Simulation summary

crystal	case	theory	remark	electric quadrupole coupling constant C_Q of the O-17 nucleus [MHz]
amorphous InGaZnO4 (cooled at 3 K/ps)	O atom (bonded to 1 In, 1 Ga and 1 Zn; 3.36 Å from the defect) at interstitial H (charge -1; as a hydroxyl; nearest metals Ga at 2.4 Å, In at 2.7 Å, Ga at 2.7 Å, In at 2.9 Å and Ga at 3.2 Å)	HSE06 on r2SCAN geometries	such values missed their lab check; a learned potential made the glass; it may ionize in a larger cell; metals trap two of the electrons, and in HSE06 such forms are almost never as stable as charge +1	5.41